Computed values

- OH-terminated amorphous SiO2 (4.1 OH nm⁻²), reaction O-[C3H9Si]* + WCl5 → O-WCl4* + [C3H9Si]Cl at a full inhibitor layer of (dimethylamino)trimethylsilane (bound by SiMe3(NMe2) + H* → SiC3H9* + C2H7N; 2.8 per nm²), less one molecule per cell,, 1.45 nm² surface unit cell, gas-phase pressure of 10 Pa: transition-state theory on rev-vdW-DF2//r2SCAN+rVV10 (remark: not checked against measurements; an unconfirmed saddle; one patch of a glass that a learned potential made; the slab has a lower form; with estimated vibrations) common logarithm of the net per-site reaction rate in s⁻¹ at 250 °C, competition from other reactions ignored -11.6, common logarithm of the net per-site reaction rate in s⁻¹ at 400 °C, competition from other reactions ignored -9.1, common logarithm of the net per-site reaction rate in s⁻¹ at 550 °C, competition from other reactions ignored -7.5